Computed values

Calculations on MgCd₃Zn₄O₈ [Pm, #6] (+0.75% uniaxial strain along [001]) with MACE-MPA-0 (machine-learned potential) yield an E_strain of 0.282 meV per atom and a uniaxial stress σ (positive in tension) of 0.873 GPa.
With PBEsol, we obtain for MgCu₂Se₂ [P4̄m2, #115] (+0.5% uniaxial strain along [100]) an E_strain of 0.098 meV per atom and a uniaxial stress σ (positive in tension) of 0.335 GPa.
Calculations on CrNb₂CN₂ [Immm, #71] (+2.4% biaxial strain in the (001) plane) with PET-OMat-S (machine-learned potential) yield an E_strain of 16.79 meV per atom and a direction-averaged in-plane stress σip (positive for tension) of 10.33 GPa.
Calculations on BaSrHfTiO₆ [Cm, #8] (-2% uniaxial strain along [001]) with PBE (remark: doubtful: the reference from which the result counts may be unsound) yield an E_strain of 4.408 meV per atom.
With PET-OMat-S (machine-learned potential), we obtain for GeTiO4 [F-43m] (-4.5% biaxial strain in the (001) plane) an E_strain of 20.76 meV per atom and a direction-averaged in-plane stress σip (positive for tension) of -3.176 GPa.
Calculations on HgZnO₂ [Cmmm, #65] (+2.4% uniaxial strain along [100]) with MACE-MPA-0 (machine-learned potential) yield an E_strain of 1.833 meV per atom and a uniaxial stress σ (positive in tension) of 1.543 GPa.
Calculations on CoPt₃Ge₄ [Pm, #6] (+2.25% biaxial strain in the (001) plane, other dimensions held) with SevenNet-l3i5 (machine-learned potential) yield an E_strain of 14.54 meV per atom and a direction-averaged in-plane stress σip (positive for tension) of 6.103 GPa.
With PET-MAD-S 1.6 (machine-learned potential), we obtain for HfZrO₄ (HZO) [I4₁/a, #88] (+0.8% uniaxial strain along [001]) an E_strain of 0.690 meV per atom and a uniaxial stress σ (positive in tension) of 2.370 GPa.
With GFN1-xTB (tight binding), we obtain for nevskite (bismuth monoselenide) (+1.6% biaxial strain in the (0001) plane) an E_strain of 3.004 meV per atom and a direction-averaged in-plane stress σip (positive for tension) of 1.124 GPa.
Calculations on spinel cadmium gallate (+1% biaxial strain in the (001) plane) with GFN1-xTB (tight binding) yield an E_strain of 0.567 meV per atom and a direction-averaged in-plane stress σip (positive for tension) of 0.717 GPa.
With SevenNet-l3i5 (machine-learned potential), we obtain for K₃B₂Nb₃O₁₂ [P31m, #157] (+2.4% biaxial strain in the (0001) plane) an E_strain of 15.08 meV per atom and a direction-averaged in-plane stress σip (positive for tension) of 7.156 GPa.
With MACE-MPA-0 (machine-learned potential), we obtain for AuCuSn₈ [C222, #21] (+2% uniaxial strain along [100], other dimensions held) an E_strain of 2.096 meV per atom and a uniaxial stress σ (positive in tension) of 1.287 GPa.